Computed values

r2SCAN meta-GGA predicts that an O atom (bonded to 2 In, 1 Ga and 1 Zn; 2.31 Å from the defect) at interstitial H (charge -1; as a hydroxyl; nearest metals Zn at 2.4 Å, Zn at 2.4 Å, In at 2.6 Å, In at 2.7 Å and Ga at 3.1 Å) in In-Ga-Zn oxide (amorphous, 5:1:6 metal atomic ratio) (remark: not checked against measurements; a learned potential made the glass; it may ionize in a larger cell; metals trap two of the electrons, and in HSE06 such forms are almost never as stable as charge +1; without the cell's charged background, about 0.2 eV higher per unit of positive charge; with the core hole its sign may differ) has an initial-state O 1s binding-energy shift (relative to its element's mean in the defect-free film) of 0.27 eV and an initial-state O 1s binding-energy shift (relative to the same atom without the defect) of -0.24 eV. BEEF-vdW on rev-vdW-DF2 geometries gives an ordered monolayer of the phosphonic acid C10H6F17O3P (R-PO(OH)2 → RPO3H* + H*, R = 1H,1H,2H,2H-perfluorodecyl, H* on a surface anion) on clean rutile TiO2 (110) surface (surface density 3.49 molecules per nm², 2 in each cell) (remark: not checked against measurements; sensitive to the slab's thickness) a reaction energy per molecule (from the uncoated surface and the gas, negative if favourable) of -2.32 eV. LDA on r²SCAN+rVV10 geometries gives a free-standing Hf0.5Zr0.5O2 slab (parent phase: polar orthorhombic Pca21, orientation: (010), cation layers: 6) (polar c axis, alternating Hf and Zr planes, under -1.5% biaxial strain, clean surfaces) (remark: not checked against measurements; it may have no barrier to the lower form; only metastable) a surface energy (mean of both faces, relative to the equally strained crystal) of 2.11 J/m2, an energy relative to the bulk monoclinic (P21/c) phase without strain of 605.3 meV per cation and a magnitude of the difference between its faces' vacuum levels of 0.00 eV. r2SCAN meta-GGA gives interstitial F at the metastable form of the coincidence interface of tetragonal MoSi2(110) with O-terminated α-quartz SiO2(0001) (one solute atom per 1.59 nm², matched at 9:7 surface cells, rotated by 19°, SiO2 strained by 4.4% and 4%) (remark: this method missed its lab check; an idealized interface, with no sites tried inside the SiO2; the partner has distorted; the clean interface may be only metastable; the host has moments that may be an artifact; the conductor would break within itself first; the fracture surfaces are metastable; the bare oxygen-rich face may have a lower form) a Rice-Wang change in the work of separation per solute atom (negative if embrittling) (solute on the MoSi2 fracture surface) of -0.15 eV and a change in the work of separation per area (solute on the MoSi2 fracture surface) of -0.02 J/m². r²SCAN+rVV10 gives polar orthorhombic (Pca21) HfO2 with Y on 6.25% of the cation sites and P on 6.25% of the cation sites (stress-free, one quasi-random Hf28Y2P2O64 cell) a mean Born effective charge of Y of 4.02 e, a mean Born effective charge of Hf of 5.16 e, a mean Born effective charge of P of 3.98 e and a mean Born effective charge of O of -2.51 e. r²SCAN+rVV10 gives monoclinic (P21/c) HfO2 with C on 1.56% of the anion sites and compensating vacancies on 1.56% of the O sites (stress-free, Hf32CO62 cell) a mean Born effective charge of Hf of 5.10 e, a mean Born effective charge of O of -2.58 e and a mean Born effective charge of C of -3.32 e. r2SCAN meta-GGA predicts that Mg_i diffusion in cubic CaF2 (Fm-3m) (path: the lowest for long-range travel, charge +2) (remark: not checked against measurements) has a migration barrier of 2.14 eV. rev-vdW-DF2 gives the band of the O-H stretch of OH bonded to Si (one mode per cell) at the reacting site before the step B-O-H* + HfCl4 → B-O-HfCl3* + HCl (earlier: BCl3 binds at O-H and loses Cl as HCl, then H2O replaces the grafted group's Cl with OH, releasing HCl (twice)) on α-cristobalite SiO2(101) with 4.9 single silanols per nm² (1.6 nm² cell) (remark: not checked against measurements) an infrared intensity (per cell, field normal to the surface) of 17 km/mol. PBE0-D3(BJ) on r²SCAN+rVV10 geometries predicts that one Ar atom in non-crystalline GeO2 (at one cell's bottleneck, in a ring of 7 Ge and 7 O atoms, centred 2.36 Å from the nearest atom of the undisturbed glass, closest contact Ar to O 2.77 Å) (remark: not checked against measurements; a learned potential made the glass) has a barrier to permeation (highest point of the easiest path through the glass, relative to the free gas) of 0.68 eV and a barrier to diffusion (highest point of the easiest path through the glass, relative to the lowest site) of 0.89 eV. RPBE-D3(0) on r²SCAN+rVV10 geometries predicts that one Ar atom on free-standing graphene with a two-atom vacancy (at the penetration transition state) (remark: bonds of the sheet break open; the top is a crossing of two spin states, not a saddle; the spin crossing may be too high) has a net spin moment of 2 μB. rev-vdW-DF2 gives an ordered monolayer of C6H6O (R-OH → RO* + H*, R = phenyl, H* on a surface anion) on bare (100)-oriented MgO surface (surface density 3.79 molecules per nm², 2 in each cell) (remark: protons moved, so the layer isn't quite the equation's product) a mean number of bonds to the surface of 1 per molecule and a mean bond length from the molecule's O to the surface's Mg of 2.12 Å. DD-RSH-CAM predicts that the Hf_Sb defect in orthorhombic Sb2Se3 (Wyckoff position 4c, coordinated by 5 Se at an average distance of 2.84 Å) (remark: this method missed its lab check) has a highest stable charge of 1 e and a lowest stable charge of -1 e. r²SCAN molecular dynamics predicts that the recoil ejection of SiHCl from the surface of Si(100)-(2×1), with one H on each dimer atom, then modified (added HCl: 2.5 per nm²) (kick along the outward normal to the group SiHCl as a whole, which has 2 Si-Si bonds to the surface and whose Si lies 3.12 Å below the highest atom, 1.18 nm² cell at 0 K, one trajectory after a recoil of 7.115 eV) has a largest displacement in the slab (as the SiHCl comes clear) of 0.64 Å. r²SCAN-D4//ωB97X-D3(BJ) gives an intermediate of the gas-phase ligand exchange TiBr4 + Ga(CH3)3 → Ti(CH3)Br3 + Ga(CH3)2Br (singlet, with both the old and the new bonds) (remark: not checked against measurements) an enthalpy at 298 K relative to the separated reactants of 4.9 kJ/mol. r2SCAN meta-GGA gives monoclinic Ga2O3 (β phase, C2/m) with a substitutional Ti density of 6.3×10²⁰/cm³ (1.67% of the Ga lattice sites) (charge-neutral periodic doping, site bonded to 6 oxygen atoms, cell fixed to the undoped r2SCAN lattice, no spin-orbit interaction) (remark: not checked against measurements; dopant states pin the Fermi level, so the carrier count is an estimate) a dopant scattering potential for electrons (rms matrix element times cell volume, between states 0.56 Å⁻¹ apart and 0.92 eV from the band edge) of 34 eV Å³. r2SCAN meta-GGA predicts that a substitutional Se at the N dangling-bond site (two Si neighbours) close to the Si3N4/GaN polar-face interfaces (5.4 Å into amorphous Si3N4 from interface 1 (Ga face, (0001), of GaN)) (remark: one site in one model; not checked against measurements) has a passivation reaction energy (negative if exothermic) exchanging atoms with trigonal Se and N2 molecules (Fermi level at mid-gap of GaN) of 0.74 eV. RPBE on r²SCAN geometries gives one impact of a neutral 25 eV Ar atom on freestanding 1L h-BN (incident along the normal, aimed at a point 0.1 Å from the highest B atom, on a line that passes 0.10 Å from B at the top and 1.38 Å from N at the top, slab at 0 K, at the moment of the greatest force on the projectile) (remark: not checked against measurements; one trajectory, not a mean) a potential energy (relative to the slab at rest and the projectile far away) of 13.74 eV. r2SCAN meta-GGA gives cubic CdTe (F-43m) (under (111)[-1-12] shear, all other stress components relaxed) (remark: past the first instability in r2SCAN) a lowest phonon frequency (over a small supercell's wavevectors without the translations, negative if imaginary, at 28% shear strain) of 0.59 THz, a lowest phonon frequency (over a small supercell's wavevectors without the translations, negative if imaginary, at 31.5% shear strain) of 0.46 THz and a lowest phonon frequency (over a small supercell's wavevectors without the translations, negative if imaginary, at 35% shear strain) of 0.26 THz. HSE06 ΔSCF on r²SCAN+rVV10 geometries predicts that a C atom (bonded to 2 H, O and C; C-O 1.40 Å, C-C 1.52 Å) of intact adsorbed Ti(OEt)4 on hydroxylated α-Al2O3(0001) slab carrying 15.3 bridging OH groups per square nanometer of surface (at a coverage of 0.73/nm²) (remark: not checked against measurements) has a core-level C 1s binding-energy shift (relative to C bonded to 2 H, O and C in gaseous Ti(OEt)4) of -0.23 eV. TASK gives carbon interstitial near the heterointerface of an amorphous HfO2 film on amorphous InGaZn4O7 (1.1 Å into the amorphous InGaZn4O7 from interface 2, bonded to 3 O at charge +4, bonded to 1 In + 2 O at charge 0) (remark: one site in one model; includes a wider rearrangement of the stack; the defect moves or rebonds away from this site; not converged with the cell's size; its depth differs with its charge; the same calculation in HSE06 missed its lab check) an effective correlation energy U (charge +2) of 2.48 eV and an effective correlation energy U (charge +1) of -2.03 eV. ωB97X-D3(BJ) gives the ligand-exchange reaction Ni(tmeda)Cl2(g) + SiH(CH3)3(g) → NiH(tmeda)Cl(g) + SiCl(CH3)3(g) (tmeda: tetramethylethylenediamine) a Si-Cl distance (new bond in the second product) of 2.08 Å, a Si-Cl Mayer bond order (new bond in the second product) of 1.09 and a Hirshfeld charge on the Si in the second product of 0.39 e. harmonic transition-state theory on rev-vdW-DF2 gives the breakup of Co(acac)* into adsorbed Co and adsorbed acac on Co/Si-terminated CoSi2(110) (acac: acetylacetonate) (remark: this method missed its lab check on barriers; the barrier may be too low, as DFT didn't follow the whole path) a log10 of the forward rate constant in s⁻¹ (200 °C) of 5.2, a log10 of the forward rate constant in s⁻¹ (300 °C) of 6.5, a log10 of the forward rate constant in s⁻¹ (400 °C) of 7.3 and a log10 of the backward rate constant in s⁻¹ (300 °C, per site at unit coverages) of 0.7. RPBE on rescaled PBEsol geometries predicts that the (12 5 5) surface of W (Im-3m) (unreconstructed, vicinal to (211)) (remark: not checked against measurements) has a work function of 4.06 eV. HSE06 hybrid DFT predicts that a Ge monovacancy near the interface between SiO2 and Ge(001) (d = 3.4 Å into Ge from interface 1, 4 bonded Ge neighbours) (remark: one site in one model; not converged with the cell's size; this method missed its lab check) has an effective correlation energy U (charge -2) of 0.62 eV and an effective correlation energy U (charge -3) of 0.27 eV.